DFT results

## Co4Cu2Ni(11-20) slab (R3m), 4.9 Å thin film
WC results
remark: doubtful
electron spin polarization in an energy window around E_F: -65.85 %

## AlCuNi2 (R-3m), Al-site Si, 12.5% Si doping
PBEsol results
remark: doubtful: the average over energy may be far from the value at the Fermi level itself, and can even change the other way
electron spin polarization in an energy window around E_F: -13.22 %

## Ir3O12Sr5 (P-62m), Ir-site Mo, sublattice concentration 1/6
r2SCAN+D3(BJ) results
electron spin polarization in an energy window around E_F: -10.13 %
total magnetization of the cell: 1.188 Bohr magnetons
maximum atom-resolved spin moment: 0.848 Bohr magnetons

## CeRh2Ge2 (I4/mmm), (100) surface, 4.1 Å film
LDA results
remark: doubtful
electron spin polarization in an energy window around E_F: 55.69 %
maximum atom-resolved spin moment: 0.409 Bohr magnetons